Calculated properties

## Ti8C3N5 (P-1), neutral N vacancy (site 1 of 3), 32-atom cell, from the pure elements
HSE06 hybrid DFT results
remark: doubtful: it includes the strain energy of another functional's geometry
formation enthalpy: 2.70 eV

## monoclinic ZrMg2O4 (C2/m)
r2SCAN+rVV10 results
calculated lowest direct bandgap: 4.434 eV

## monoclinic Sn3In8 (C2/m), (110) surface plane, t_film = 4.3 Å
WC results
electron work function: 3.96 eV

## trigonal vanadium disilicide (VSi2) (P3212), Si-site Co, 1 in every 18 substituted
HSE06 hybrid DFT results
substitution energy E_sub: 2.10 eV

## Co3AgCu3 (R3m), (11-20) surface, 6.4 Å film
MS-PBEl results
remark: doubtful: it includes the strain energy of another functional's geometry
surface formation energy: 1.63 J m-2

## tetragonal ZrP2S6 (P42/m), P-site Pb, 1 in every 8 substituted
BLYP results
total spin moment per cell: 0.999 Bohr magnetons
largest local spin magnetic moment μ_spin: 0.263 Bohr magnetons

## hexagonal Cu4Ti3Ge2 (P-62m)
DFT (PBEsol) results
remark: without LO-TO splitting
highest phonon wavenumber at q = 0 (without LO–TO splitting): 298 cm⁻¹

## MoCoP (Pnma)
PBEsol+DMFT results
maximum long-time d-shell magnetic moment in the paramagnetic phase: 0.116 Bohr magnetons
maximum instantaneous local moment of a d shell: 1.753 Bohr magnetons

## monoclinic ZnAgNiLa2 (P21/m)
r2SCAN meta-GGA results
DOS near E_F (about ±0.2 eV): 0.765 states/eV per atom

## monoclinic In8Te2Se3S3 (Cm), sheet, 1L nanosheet
SevenNet-l3i5+D3(BJ) (machine-learned potential) results
formation enthalpy: -0.41 eV/atom

## triclinic Zn2Sn2P2BiSb (P1)
DFT (PBEsol) results
G_VRH: 28.35 GPa
Young's modulus E in the Hill approximation: 72.58 GPa
max. Γ phonon freq. (computed cell): 333.3 cm⁻¹
excess enthalpy over a mechanical mixture of Cc ZnSnPSb and Cc ZnSnPBi: 1.341 meV atom⁻¹
Poisson's ratio (Hill): 0.280
isotropic aggregate V_P: 3.972 km/s

## rhombohedral SnCaGeP2 (R3m)
LAK results
remark: doubtful
index of refraction n for 589 nm light: 4.150

## tetragonal InCo8 (I4/mmm)
r2SCAN meta-GGA results
lowest zone-center optical phonon frequency (negative if imaginary): 116.9 cm⁻¹

## rhombohedral AgNa4I5 (R-3m), neutral Na-site vacancy (site 2 of 2), simulation box of 30 atoms
DFT (PBEsol) results
remark: doubtful: the moment doesn't fit the electron count, so bands are partly filled on this k-mesh
total spin moment per cell: 0.765 Bohr magnetons
largest local spin magnetic moment μ_spin: 0.090 Bohr magnetons

## orthorhombic Ni8Fe3Mn (Fmmm)
HSE06 hybrid DFT results
net spin moment: 1.62 μB per atom

## trigonal Pb2K2AsSb (P3m1)
rSCAN results
conduction-band effective mass: 0.27 m_e